RaLaAlO₄ (P2₁2₁2₁) by r2SCAN → lanthanum 5d occupation number per atom 1.2, DOS-weighted average of E − E_VBM over occupied La 5d states -2.10 eV, lanthanum 4f occupation number per atom 0.2, DOS-weighted average of E − E_VBM over occupied La 4f states -1.21 eV, aluminum 3p occupation number per atom 0.7, DOS-weighted average of E − E_VBM over occupied Al 3p states -2.55 eV
BaPu(BO₃)₂ (R3̄) by r2SCAN → net spin moment 0.4 Bohr magnetons per atom
Sc₃NiPd₂ (P4/mmm) by r2SCAN (remark: metallic, and in good metals electrons carry most of the heat) → Wiedemann–Franz electronic thermal conductivity at 300 K 63 W m-1 K-1, K/G 2.75, longitudinal speed of sound 5.19 km s⁻¹, S-wave velocity VS 2.57 km s⁻¹, average sound velocity 2.88 km s⁻¹, T_Debye 333 K, minimum lattice thermal conductivity 0.86 W m-1 K-1
Bi₂CoRhO₆ (P2₁/c) by r2SCAN+U → spontaneous magnetization 0.19 T, spin polarization at the Fermi level 70 %